Calculated properties

When Mo on Si's site in 4H-SiC (space group P63mc) (4H polytype, quasi-cubic (k) Si site, charge +1, 1 unpaired electron, no free-carrier scattering, averaged over directions) is calculated with r2SCAN + T-matrix and Boltzmann transport (remark: this method missed its lab check on dopants that give free carriers; the defect's scattering is probably a little low; leaves out scattering by the defect's spin or reorientation; rough, as its electronic state depends on the k-points), the threshold defect concentration (lowering the lattice thermal conductivity at 300 K by 10%) is 1.5e+18 cm⁻³ and the threshold defect concentration (lowering the lattice thermal conductivity at 300 K by 50%) is 4.2e+19 cm⁻³.